DFT results

bixbyite In2O3 (Ia-3), Cr on In's site, charge +2, spin 1/2, on the In site with 6 O at a mean 2.19 Å, about C2 symmetry, nucleus: In with 6 O at 2.12 to 2.32 Å, 3.35 Å from the atom with the most spin, mean of 2 alike by hybrid DFT (HSE06) (remark: the isotropic part lacks core polarization) → isotropic ¹¹⁵In hyperfine coupling a 57.0 MHz, axial ¹¹⁵In hyperfine coupling b (A∥ = a + 2b) 2.95 MHz